First-principles data

AlN (Fm-3m), (001) surface, 10.1 Å film by PBEsol+D3 (remark: doubtful: it includes the strain energy of another functional's geometry) => surface energy σ 1.97 J m⁻²
NbMoAlC (P-6m2), C_i (q = 0), supercell size: 32 atoms by RPBE => D(E) averaged from about 0.4 eV below to about 0.4 eV above EF 0.470 states/eV per atom
TiS2 (P-3m1), free-standing 2D crystal, 3 monolayers by DFT (LDA) => work function 6.08 eV
Sn3Si (P1) by DFT-PBEsol => average distance from Sn to its 4 nearest neighbors 2.786 Å
(010) YSc2N3 surface (Immm), 4.6-Å-thick slab by DFT-PBEsol => electron affinity (EA) 2.71 eV
Sn4As3 (R-3m), Va_As (q = 0) (site 1 of 2), supercell size: 28 atoms by DFT (r2SCAN) => D(E) averaged from about 0.4 eV below to about 0.4 eV above EF 0.305 states/eV per atom
(11-20) In2PSb surface (R3m), 6.6-Å-thick slab by DFT-PBE => computed min. direct gap 0.571 eV
ε-Ni3N, N_i (q = 0), supercell size: 24 atoms by DFT-PBEsol => maximum change in position of a host atom 0.119 Å
(110) VCoCuAl surface (P4mm), 3.9-Å-thick slab by DFT-PBE => D(E) averaged from about 0.2 eV below to about 0.2 eV above EF 1.093 states/eV per atom, max. atomic spin moment ms 0.000 μ_B
In3Al2GaP3As3 (P31m) by PBE+D3(BJ) => mh* (harmonic average over directions) 0.161 m_e, mixing enthalpy with respect to P3m1 InGaPAs and P3m1 InAlPAs 0.971 meV atom⁻¹
(001) beta-tin Si surface (I4_1/amd), 6.6-Å-thick slab by DFT-PBEsol => work function 4.33 eV; vs lab value: Si (Fd-3m): work function 4.85 eV (single crystal, (001) face, 2x1 reconstructed clean surface)
BaSrF2I2 (Imma) by DFT-PBE (remark: doubtful) => mh* (harmonic average over directions) 1.037 m_e